First-principles data

ilmenite TiFeO3 [R-3], +6.75% shear strain between [1-100] and [0001] by PBEsol => magnetic moment per atom 0.80 Bohr magnetons per atom
PtCoFe$_{2}$ [Cmcm] by LDA => magnetic moment per atom 1.83 Bohr magnetons per atom
NiCo$_{2}$Fe$_{3}$ [P2/m] by PBEsol => magnetic moment per atom 2.07 Bohr magnetons per atom
Ni$_{4}$Cs$_{2}$O$_{7}$ [P$\bar{3}$1m] by r²SCAN => magnetic moment per atom 0.00 Bohr magnetons per atom
neodymium nickel oxide Nd2NiO4 [I4/mmm], at 9 GPa by HSE06 (remark: not the ground state) => magnetic moment per atom 1.14 Bohr magnetons per atom
MnEuSb$_{2}$ [I4/mmm] by PW91 (remark: not the ground state) => magnetic moment per atom 2.62 Bohr magnetons per atom
CsCl-type NiAl, on the lattice of AlCu by r²SCAN => magnetic moment per atom 0.00 Bohr magnetons per atom
FeTiSr$_{2}$O$_{6}$ [P4/mmm] by PBE (remark: doubtful) => magnetic moment per atom 0.28 Bohr magnetons per atom